DFT results

Formula & Functional & Remark & Log10 of the desorption rate constant in s⁻¹ (200 °C) & Log10 of the desorption rate constant in s⁻¹ (300 °C) & Log10 of the desorption rate constant in s⁻¹ (400 °C) \\
\hline
CH2NH/Mo(321) adsorption system & detailed balance with unit sticking on optB88-vdW//rev-vdW-DF2 & the same calculation in rev-vdW-DF2 missed its lab check on binding energies & -9.6 & -4.9 & -1.6 \\